Computed values

formula  system  method  remark  result
a-SiO₂ (4.1 OH/nm²)  band of the antisymmetric C-H stretch of CH2 bonded to two C (mixed with the antisymmetric C-H stretch of CH2 bonded to C and Si; antisymmetric C-H stretch of CH3 bonded to C; one mode per cell) at the reacting site after the step O-H* + O-Si(nPr)Cl2* → (O)2Si(nPr)Cl* + HCl (earlier: Si(nPr)Cl3 binds at O-H and loses Cl as HCl), cell covering 1.5 square nanometres  r²SCAN+rVV10  such values missed their lab check in r2SCAN+rVV10; one small patch, and a learned potential made the glass; the product may have lower forms  harmonic wavenumber 3064 cm-1; anharmonic wavenumber (Morse estimate) 2935 cm-1; harmonic wavenumber with D in place of H 2270 cm-1
Ru(0001) (clean)  band of the antisymmetric deformation of CH3 bonded to N (the higher in wavenumber of 2 such; one mode per cell) at the reacting site after the step NMe2* → MeN=CH2* + H* (earlier: NMe2 is adsorbed alone), cell covering 1.0 square nanometres  rev-vdW-DF2  such values missed their lab check in r2SCAN+rVV10; the product may have lower forms  harmonic wavenumber 1418 cm-1